Compound, Space group, Case, lab value, Theory, Result
Ga2AlAs3, "P3m1, #156", "neutral vacant gallium site (site 1 of 2), 24-atom cell, chemical potentials of the pure elements", -, PET-OMat-S+D3(BJ) (machine-learned potential), E_f 3.21 eV
β-Si3N4, "P6_3/m, #176", "(0001) slab, 7.3-Å-thick slab", bulk Si3N4 (amorphous): band gap 5.0 eV (stoichiometric), MS2, computed band gap E_g 2.19 eV
IrPtSi2, P21/m, "(010) surface, 5.3 Å film", -, r2SCAN meta-GGA, electronic density of states near the Fermi level (within about 0.2 eV) 0.398 states/eV per atom
pseudocubic CdIn2Se4, -, "neutral vacant cadmium site, 28-atom supercell", "undoped CdIn2Se4 (α, P-42m): band gap 1.55 eV (indirect, photoconductivity)", DFT (PBE), computed max. energy gap near E_F 0.432 eV; computed energy gap between occupied and unoccupied states 0.432 eV